Calculations on CuAu-ordered AlGaN<sub>2</sub> [P-4m2, No. 115] (+1% equibiaxial strain in (001)) with PBE+D3 yield a total energy per atom referenced to zero strain of 1.674 meV/atom and a mean in-plane stress (negative in compression) of 2.601 GPa. Calculations on GaN (ε = -3% along [0001], all other strain components zero) with PET-OMat-S (machine-learned potential) yield a total energy per atom referenced to zero strain of 12.56 meV/atom and a σ (uniaxial, tension positive) of -11.37 GPa. With DFT (r2SCAN), we obtain for tetragonal SrC2 [I4/mmm] (-2% uniaxial strain along [110]) a total energy per atom referenced to zero strain of 2.593 meV/atom and a σ (uniaxial, tension positive) of -2.181 GPa. Calculations on Nb<sub>3</sub>Sb [Pm-3n, No. 223] (uniaxial strain ε = -3.6% along [001]) with DFT (r2SCAN) yield a total energy per atom referenced to zero strain of 22.29 meV/atom and a σ (uniaxial, tension positive) of -11.08 GPa. With optB88-vdW, we obtain for tetragonal O<sub>3</sub>PbTi (+2.4% equibiaxial strain in (001)) a total energy per atom referenced to zero strain of 8.844 meV/atom and a mean in-plane stress (negative in compression) of 5.010 GPa. Calculations on Li<sub>3</sub>Sb [Fm-3m, No. 225] (+0.8% equibiaxial strain in (001)) with CHGNet 0.3.0 (machine-learned potential) yield a total energy per atom referenced to zero strain of -0.328 meV/atom and a mean in-plane stress (negative in compression) of -0.303 GPa. Calculations on SiC [P3m1] (-1% uniaxial strain along [1-100]) with PET-OMAD-S (machine-learned potential) yield a total energy per atom referenced to zero strain of 1.368 meV/atom and a σ (uniaxial, tension positive) of -4.181 GPa. Calculations on Zn2SSe [P3m1] (-0.8% biaxial strain in the (0001) plane) with Stillinger-Weber (force field) yield a total energy per atom referenced to zero strain of 1.174 meV/atom and a mean in-plane stress (negative in compression) of -1.127 GPa. Calculations on zinc blende BeTe (+0.75% equibiaxial strain in (001)) with GFN1-xTB (tight binding) yield a total energy per atom referenced to zero strain of 1.137 meV/atom and a mean in-plane stress (negative in compression) of 1.139 GPa. Calculations on Al<sub>3</sub>P<sub>2</sub>Sb [I-4m2, No. 119] (+0.8% equibiaxial strain in (001)) with DFT (PBEsol) yield a total energy per atom referenced to zero strain of 0.939 meV/atom and a mean in-plane stress (negative in compression) of 0.832 GPa. Calculations on hcp Y [P6<sub>3</sub>/mmc, No. 194] (under biaxial strain of +1.5% in the (0001) plane, other dimensions fixed) with MEAM (force field) yield a total energy per atom referenced to zero strain of 4.805 meV/atom and a mean in-plane stress (negative in compression) of 1.498 GPa. Calculations on Ag (shear strain of +3% between the [110] and [001] directions) with EAM (force field) yield a total energy per atom referenced to zero strain of 2.732 meV/atom and a shear stress of 1.706 GPa. With PBE+D3, we obtain for rock salt FNa (uniaxial strain ε = +2% along [111]) a total energy per atom referenced to zero strain of 0.883 meV/atom and a σ (uniaxial, tension positive) of 1.181 GPa. Calculations on α-Ga (uniaxial strain ε = +1% along [100]) with revPBE+D3(BJ) (remark: doubtful) yield a total energy per atom referenced to zero strain of 0.159 meV/atom. Calculations on CaSb<sub>2</sub>Zn<sub>2</sub> [P-3m1, No. 164] (under biaxial strain of -1.5% in the (0001) plane, other dimensions fixed) with SevenNet-l3i5 (machine-learned potential) yield a total energy per atom referenced to zero strain of 3.664 meV/atom and a mean in-plane stress (negative in compression) of -1.535 GPa. With MACE-MPA-0 (machine-learned potential), we obtain for AlB<sub>3</sub>N<sub>4</sub> [P-43m, No. 215] (shear strain of +3.38% between the [110] and [001] directions) a total energy per atom referenced to zero strain of 6.494 meV/atom and a shear stress of 8.717 GPa. Calculations on graphite (C) [P6<sub>3</sub>/mmc, No. 194] (uniaxial strain ε = -4.5% along [11-20]) with GFN1-xTB (tight binding) yield a total energy per atom referenced to zero strain of 61.96 meV/atom and a σ (uniaxial, tension positive) of -53.13 GPa. With PET-OMat-S (machine-learned potential), we obtain for CaMg<sub>2</sub>Sb<sub>2</sub> [P-3m1, No. 164] (-1% equibiaxial strain in (0001)) a total energy per atom referenced to zero strain of 1.667 meV/atom and a mean in-plane stress (negative in compression) of -0.936 GPa. With DFT (r2SCAN), we obtain for hexagonal Na<sub>3</sub>P [P6<sub>3</sub>/mmc, No. 194] (+2% equibiaxial strain in (0001)) a total energy per atom referenced to zero strain of 4.002 meV/atom and a mean in-plane stress (negative in compression) of 1.357 GPa. Calculations on AsGa (uniaxial strain ε = -1% along [110]) with DFT (r2SCAN) yield a total energy per atom referenced to zero strain of 0.909 meV/atom and a σ (uniaxial, tension positive) of -1.223 GPa. With GFN1-xTB (tight binding), we obtain for InP (uniaxial strain ε = -1.5% along [001]) a total energy per atom referenced to zero strain of 0.874 meV/atom and a σ (uniaxial, tension positive) of -0.700 GPa. With DFT (PBEsol), we obtain for O3-NaO<sub>2</sub>Rh [R-3m, No. 166] (-4.5% equibiaxial strain in (0001)) a total energy per atom referenced to zero strain of 43.37 meV/atom and a mean in-plane stress (negative in compression) of -14.34 GPa. Calculations on PtS [P4<sub>2</sub>/mmc, No. 131] (-1.5% equibiaxial strain in (001)) with DFT (r2SCAN) yield a total energy per atom referenced to zero strain of 4.637 meV/atom and a mean in-plane stress (negative in compression) of -2.621 GPa. Calculations on CuAu-I AlAs<sub>2</sub>Ga (+1.2% equibiaxial strain in (110)) with GFN1-xTB (tight binding) yield a total energy per atom referenced to zero strain of 1.617 meV/atom and a mean in-plane stress (negative in compression) of 0.925 GPa. Calculations on Al<sub>3</sub>GaN<sub>4</sub> [P-4m2, No. 115] (uniaxial strain ε = +3% along [001]) with SCAN yield a total energy per atom referenced to zero strain of 6.033 meV/atom and a σ (uniaxial, tension positive) of 6.297 GPa. With DFT (PBEsol), we obtain for SiSn [P63mc] (+0.75% biaxial strain in the (0001) plane) a total energy per atom referenced to zero strain of 1.328 meV/atom and a mean in-plane stress (negative in compression) of 0.995 GPa. With DFT (PBE), we obtain for hexagonal diamond Si (uniaxial strain ε = +2.4% along [11-20]) a total energy per atom referenced to zero strain of 5.820 meV/atom and a σ (uniaxial, tension positive) of 3.761 GPa. Calculations on cubic CdF<sub>2</sub> (under biaxial strain of +2.25% in the (001) plane, other dimensions fixed) with PET-OMat-S (machine-learned potential) yield a total energy per atom referenced to zero strain of 8.979 meV/atom and a mean in-plane stress (negative in compression) of 4.492 GPa. Calculations on GaInN<sub>2</sub> [R3m, No. 160] (uniaxial strain ε = +1.2% along [0001]) with DFT (LDA) yield a total energy per atom referenced to zero strain of 1.716 meV/atom and a σ (uniaxial, tension positive) of 3.440 GPa. Calculations on fcc Ir [Fm-3m] (+3% biaxial strain in the (001) plane) with PET-MAD-S 1.6 (machine-learned potential) yield a total energy per atom referenced to zero strain of 39.69 meV/atom and a mean in-plane stress (negative in compression) of 14.57 GPa. Calculations on AlN (+3% equibiaxial strain in (0001)) with MEAM (force field) yield a total energy per atom referenced to zero strain of 17.46 meV/atom and a mean in-plane stress (negative in compression) of 8.075 GPa. Calculations on AlAs (uniaxial strain ε = -1.5% along [110]) with GFN1-xTB (tight binding) yield a total energy per atom referenced to zero strain of 1.209 meV/atom and a σ (uniaxial, tension positive) of -1.220 GPa.